At the HSE06 on r2SCAN geometries level, an O atom (bonded to 1 In and 2 Ga; 3.58 Å from the defect) at an O vacancy holding two H (charge +2; as one H on metal and a hydroxyl; the missing O was bonded to 1 Ga and 3 Zn; nearest metals Zn at 1.8 Å, Zn at 1.9 Å, Zn at 2.1 Å, Ga at 2.4 Å and In at 3.4 Å) in amorphous multicomponent oxide with In, Ga and Zn cations in a mole ratio of 1:2:1 (remark: such values missed their lab check; a learned potential made the glass) shows a ¹⁷O C_Q of 5.61 MHz.
According to optB88-vdW//rev-vdW-DF2, the reaction 11/2 AlH3(N(CH3)3)(g) + TaF5(g) → Al3Ta(s) + 5/2 AlHF2(g) + 11/2 N(CH3)3(g) + 7 H2(g) (remark: this method missed its lab check, putting depositions too far uphill) has a ΔE_elec of reaction of -0.55 eV, a reaction free energy ΔG(T = 200 °C, pi = 1 bar for each gas) of -5.96 eV, a reaction free energy ΔG(T = 300 °C, pi = 1 bar for each gas) of -7.00 eV and a reaction free energy ΔG(T = 400 °C, pi = 1 bar for each gas) of -8.05 eV.